Simulation summary

formula & case & method & remark & result \\
\hline
parallel bilayer of Bi2Te3 in AbCaB CaBcA stacking & sites lettered from the bottom, anions in capitals & rev-vdW-DF2 & not checked against measurements & valence band maximum with respect to the top-surface vacuum level -5.210 eV; conduction band minimum relative to the top vacuum level -4.629 eV \\
single-layer HfOF2 with the NbOI2-type structure & relaxed from a polar start & PBEsol & not checked against measurements; it has no polar well & valence band maximum with respect to the top-surface vacuum level -6.740 eV; conduction band minimum relative to the top vacuum level -3.121 eV \\
stack of two identically oriented WSi2N4 monolayers in the AbBcBbA BcCaCcB arrangement & under a vertical pressure of 8 GPa, sites lettered from the bottom, anions in capitals & rev-vdW-DF2 with spin-orbit coupling & not checked against measurements & vacuum-aligned VBM at Γ (upper-side vacuum) -4.792 eV; VBM weight on layer 1 from the bottom 97 %; VBM weight on layer 2 from the bottom 3 %; CBM energy at the K point referenced to the top-surface vacuum level -3.249 eV; CBM weight on layer 1 from the bottom 0.00 %; CBM weight on layer 2 from the bottom 100 % \\
bilayer of H-MoSTe (Te-Mo-S from the bottom) on H-MoSTe (S-Mo-Te from the bottom) in AbA BaB stacking & sites lettered from the bottom, anions in capitals & rev-vdW-DF2 & not checked against measurements & valence band maximum with respect to the top-surface vacuum level -6.100 eV; conduction band minimum relative to the top vacuum level -5.212 eV \\
monolayer PtSe2 on a polar monolayer of α-In2Se3-type Al2Se3 & 1×1 on 1×1 cells, the polar layer strained to fit, the polar layer's dipole away from PtSe2, which lies on its sixfold side & rev-vdW-DF2 & not checked against measurements & valence band maximum with respect to the top-surface vacuum level -5.829 eV; conduction band minimum relative to the top vacuum level -5.118 eV \\
an NbOI2-type monolayer of NbOBr2 & at +2% strain along the metal-oxygen chain axis with the other axis held, relaxed from a polar start & r2SCAN & not checked against measurements & valence band maximum with respect to the top-surface vacuum level -5.935 eV; conduction band minimum relative to the top vacuum level -4.649 eV \\
an α-In2Se3-type monolayer of Al2SeTe2 (Se-Al-Te-Al-Te from the bottom) & relaxed from a polar start, fourfold metal below and sixfold above & PBEsol & not checked against measurements; rough, as the gap is nearly or fully closed; another form is lower than the polar one & valence band maximum with respect to the top-surface vacuum level -5.229 eV; conduction band minimum relative to the top vacuum level -5.087 eV \\
single-layer SnSe2 capped with an oppositely oriented MgBr2 monolayer in the AbC BaC arrangement & sites lettered from the bottom, anions in capitals, strained to a common lattice & rev-vdW-DF2 with spin-orbit coupling & not checked against measurements & vacuum-aligned VBM at Γ (upper-side vacuum) -5.954 eV; VBM weight on layer 1 from the bottom 100 %; VBM weight on layer 2 from the bottom 0.00 %; CBM energy at the M point referenced to the top-surface vacuum level -5.323 eV; CBM weight on layer 1 from the bottom 99 %; CBM weight on layer 2 from the bottom 1 % \\
bilayer of boron phosphide on MoSSe (S-Mo-Se from the bottom) in AbA Bc stacking & sites lettered from the bottom, anions in capitals, strained to a common lattice & optB86b-vdW & not checked against measurements & valence band maximum with respect to the top-surface vacuum level -5.325 eV; conduction band minimum relative to the top vacuum level -4.422 eV \\
a bilayer of GaSe-type GaInTe2 (Te-Ga-In-Te from the bottom) on GaSe-type GaInTe2 (Te-In-Ga-Te from the bottom) in AbbA CbbC stacking & sites lettered from the bottom, anions in capitals & LDA & not checked against measurements & valence band maximum with respect to the top-surface vacuum level -5.063 eV; conduction band minimum relative to the top vacuum level -4.384 eV \\
parallel bilayer of H-WTe2 on PtS2 in AbC AbA stacking & sites lettered from the bottom, anions in capitals, strained to a common lattice & optB86b-vdW & not checked against measurements & valence band maximum with respect to the top-surface vacuum level -4.866 eV; conduction band minimum relative to the top vacuum level -4.314 eV \\
HfSSe (S-Hf-Se from the top) on GaSe in the AbbA BaC stacking & sites lettered from the bottom, anions in capitals, strained to a common lattice & HSE06 on r²SCAN+rVV10 geometries & not checked against measurements & VBM relative to the vacuum level above (at 0.17 of the way from Γ to K) -6.173 eV; VBM weight on layer 1 from the bottom 86 %; VBM weight on layer 2 from the bottom 14 %; CBM energy at the M point referenced to the top-surface vacuum level -4.755 eV; CBM weight on layer 1 from the bottom 0.00 %; CBM weight on layer 2 from the bottom 100 % \\
bilayer of GaSe-type Ga2SSe (Se-Ga-Ga-S from the bottom) on SnS2 in AbC BccB stacking & sites lettered from the bottom, anions in capitals, strained to a common lattice & rev-vdW-DF2 with spin-orbit coupling & not checked against measurements & VBM relative to the vacuum level above (at 0.25 of the way from Γ to K) -6.232 eV; VBM weight on layer 1 from the bottom 8 %; VBM weight on layer 2 from the bottom 92 %; CBM energy at the M point referenced to the top-surface vacuum level -5.638 eV; CBM weight on layer 1 from the bottom 97 %; CBM weight on layer 2 from the bottom 3 % \\
an SnS-type monolayer of Si2STe (Si and S above, Si and Te below) & relaxed from a polar start & r2SCAN & not checked against measurements; another form is lower than the polar one & valence band maximum with respect to the top-surface vacuum level -5.001 eV; conduction band minimum relative to the top vacuum level -3.702 eV \\
bilayer of H-MoSeTe (Se-Mo-Te from the bottom) in AbA BcB stacking & sites lettered from the bottom, anions in capitals & HSE06 on r²SCAN+rVV10 geometries & not checked against measurements & K-point valence band edge referenced to the upper vacuum level -4.456 eV; VBM weight on layer 1 from the bottom 100 %; VBM weight on layer 2 from the bottom 0.00 %; CBM energy at the K point referenced to the top-surface vacuum level -3.373 eV; CBM weight on layer 1 from the bottom 0.00 %; CBM weight on layer 2 from the bottom 100 % \\
a bilayer of HfSSe (Se-Hf-S from the bottom) on HfS2 in AbC AcB stacking & sites lettered from the bottom, anions in capitals, strained to a common lattice & rev-vdW-DF2 with spin-orbit coupling & not checked against measurements & vacuum-aligned VBM at Γ (upper-side vacuum) -5.694 eV; VBM weight on layer 1 from the bottom 0.00 %; VBM weight on layer 2 from the bottom 100 %; CBM energy at the M point referenced to the top-surface vacuum level -5.264 eV; CBM weight on layer 1 from the bottom 98 %; CBM weight on layer 2 from the bottom 2 % \\